Computed values

r²SCAN+rVV10 predicts that the reaction N2(g) → N2* (addition to dangling bonds; one N atom bonds to each site) at two top atoms that face each other across a trough (bare Si and bare C) on 4H-SiC(11-20) that is otherwise covered with H (1.07 nm² cell) (remark: not checked against measurements) has a reaction energy (from the separated reactants to the product) of -0.58 eV. RPBE//rev-vdW-DF2 gives HfHF(ads) → HfH(ads) + F(ads) on HfN(100) with mixed Hf/N termination (remark: this method puts whole depositions too far uphill) a reaction energy (each species adsorbed separately) of 0.69 eV.